Computed values

## gallium nitride, substitutional beryllium impurity at the gallium site complexed with a gallium-site vacancy, charge -1, spin 3/2, about C1 symmetry, nucleus: Ga with 4 N at 1.93 to 1.97 Å, 1.93 Å from the atom with the most spin
DD-PBE0 on HSE06 geometries results
remark: the isotropic part lacks core polarization
⁶⁹Ga isotropic hyperfine coupling: -36.6 MHz
anisotropic part (A∥ − a_iso)/2 of the ⁶⁹Ga hyperfine interaction: 1.27 MHz